Within PET-OMat-S (machine-learned potential), the iron thallium germanide Fe3TlGe2 (space group #191) (remark: not the ground state) is found to have a formation energy of 0.03 eV/atom.